Simulation summary

Crystal & Symmetry & System & Method & Remark & E$_{form}$ [eV per atom] & expt. \\
\hline
cubic lanthanum aluminum oxide & Pm$\bar{3}$m & - & MACE-MPA-0+D3(BJ) (machine-learned potential) & - & -3.58 & La2Al2O6 (R-3c): formation enthalpy -3588 kJ/mol (298 K) \\
MgZn3Se4 & Pm-3m & - & SevenNet-l3i5 (machine-learned potential) & - & -0.61 & - \\
triclinic InGa$_2$AlSb$_4$ & P1 & P1 atomic arrangement with 56% mixed pairs & DFT-PBEsol & - & -0.09 & - \\
LuSmIn2 & Fm-3m & - & DFT-PBE & not the ground state & -0.43 & - \\
alpha-stannous oxide & - & - & SevenNet-0 (machine-learned potential) & doubtful: it includes the strain energy of another functional's geometry & -1.32 & formation enthalpy -1.48 eV/atom (tetragonal) \\
tetragonal Ba$_2$ZrTiO$_6$ & P4mm & - & DFT-PBEsol & doubtful: it includes the strain energy of another functional's geometry & -3.28 & - \\
tetragonal Zr$_2$Ir$_3$Pt$_3$B$_2$ & P4mm & - & DFT-PBE & - & -0.63 & - \\
tetragonal ScYAl$_2$As$_4$ & I4/mmm & - & DFT (LDA) & doubtful: it includes the strain energy of another functional's geometry & -0.75 & - \\
HfZr2N3 & Cmcm & - & PET-OMAD-S (machine-learned potential) & - & -1.97 & - \\
orthorhombic Sn$_9$Pb$_3$O$_{16}$ & C222 & - & WC & doubtful: it includes the strain energy of another functional's geometry & -1.16 & - \\
hexagonal Na$_2$SrSnO$_4$ & P$\bar{6}$m2 & - & DFT (r2SCAN) & doubtful: it includes the strain energy of another functional's geometry & -1.96 & - \\
rhombohedral Ga$_5$P$_2$As$_3$ & R3m & - & optB88-vdW & doubtful: it includes the strain energy of another functional's geometry & -0.36 & - \\
trigonal NbWSSe$_3$ & P3m1 & - & SevenNet-l3i5 (machine-learned potential) & doubtful: it includes the strain energy of another functional's geometry & -0.73 & - \\
monoclinic MgP$_2$TiSe$_6$ & C2 & - & r²SCAN+D3(BJ) & not the ground state; doubtful: it includes the strain energy of another functional's geometry & -0.66 & - \\
La4Co3O10 & I4/mmm & - & DFT-PBEsol & - & -2.52 & - \\
trigonal MnNbI$_6$ & P$\bar{3}$1m & - & MACE-MPA-0 (machine-learned potential) & doubtful: it includes the strain energy of another functional's geometry & -0.61 & - \\